[r2SCAN+rVV10] monoclinic HfO2(-111) fluorinated to 18.3 F atoms/nm², surface Hf atom (bonded to 4 F and 4 O; 2.2 Å below the adsorbate-free surface's top heavy atom) beside reacted AlMe3 (split into CH3Al (on F) and C2H6 (with no bond to the surface)), coverage 0.76 per nm² (remark: the surface is metastable, as it has a lower form; other products may be lower): shortest bond length Hf-F = 1.91 Å, longest bond length Hf-F = 2.26 Å, shortest bond length Hf-O = 2.11 Å, longest bond length Hf-O = 2.29 Å